First-principles data

Q: What does RPBE//rev-vdW-DF2 give for formation of cyclo[C(CH$_2$CH$_3$)CH$_2$CH$_2$CH$_2$CHCH]* and H* from cyclo[C(CH$_2$CH$_3$)CH$_2$CH$_2$CH$_2$CH$_2$CH]* on the Ru(10-15) facet (remark: not checked against measurements)?
A: The Δ$_r$E for separately adsorbed species is -0.57 eV.